Simulation summary

At the r2SCAN+rVV10 level, the (001) surface of C7H7KO6S (#2) (top layer 2 O, then K) shows an average surface stress (f_xx + f_yy)/2 (positive in tension) of 0.2 N/m.

At the r2SCAN+rVV10 with HSE06 band edges level, the F_S defect in B1 strontium monosulfide (at the allowed chemical potentials that minimize its formation energy) shows a formation energy for E_F in the middle of the band gap of -0.42 eV.

According to r2SCAN with HSE06 band edges, the V_Te defect in RuAsTe (#14) (at the allowed chemical potentials that minimize its formation energy) (remark: further charges may be stable) has a defect formation energy at the valence band maximum (q = +1) of 2.02 eV and a defect formation energy at the valence band maximum (q = 0) of 2.78 eV.

According to r2SCAN meta-GGA, the interchange of one V atom and one W atom in V2WO8 (#8) (charge: 0) has an antisite pair formation energy (nearby sites) of 0.11 eV.